DFT results

rhombohedral Ca3NiMnO6 (calcium nickel manganese oxide) [R-3c] (ion: O, by: vacancy) was studied in the learned potential PET-OMat (on structures that it relaxed and DFT didn't), where its migration barrier for O by vacancies, by a learned potential equals 1.17 eV and its migration barrier for O by vacancies in all three directions, by a learned potential equals 1.25 eV.